Simulation summary

r²SCAN+rVV10 run on CsPbIrH6 [P3m1], neutral Cs vacancy, 72-atom cell, from the pure elements finished: formation energy = 3.3 eV